DFT results

- Ca6Mg2O (space group Fm-3m): r2SCAN+rVV10 elongation of the Wulff polyhedron 1, equilibrium crystal shape (ECS) flatness 1, weighted surface energy of the Wulff shape 0.672 J/m2, formation energy of a 5 nm nanoparticle -0.551 eV/atom, sphericity (Wulff construction) 0.96
- SrLaMgTaO6 (space group P21): r2SCAN meta-GGA magnetization M 0.00 μ_B/atom
- Cu16Hg7ZnGe8S32 (space group Cm): r2SCANh cell volume per atom 19.7 Å³ per atom
- Cs2HgGeTe4 (space group I-42m): HSE06 hybrid DFT theoretical direct gap E_g^dir 1.45 eV, theoretical E_g (with SOC) 0.78 eV
- skippenite (Bi2TeSe2), Si_Bi defect: the study of a defect in HSE06 (with r2SCAN+rVV10's lattice and size correction) donor level below the CBM (HSE06) 0.23 eV, defect acceptor charge transition level (CTL) relative to E_V from the HSE06 hybrid functional 0.93 eV, HSE06 ionization energy of the deepest defect level, measured from the nearer band edge 0.23 eV
- Ti5SiSb2(100) (space group I4/mcm): r2SCAN meta-GGA r2SCAN-calculated hydrogen adsorption energy ΔE_H -1.27 eV, r2SCAN-calculated nitrogen adsorption energy ΔE_N -2.81 eV, r2SCAN-calculated ΔΔE_ads(H − N) 1.532 eV
- orthorhombic ZnGeN2: HSE06 with spin-orbit coupling where it matters, over all directions effective mass of electrons 0.23 m0
- YTa2N4 (space group Cmcm), dilute Nb solute: r2SCAN meta-GGA ΔH_sol(Nb) -1.70 eV, enthalpy of dissolution per Nb atom at saturation -0.06 eV, Nb solute misfit volume ΔV 0.6 Å³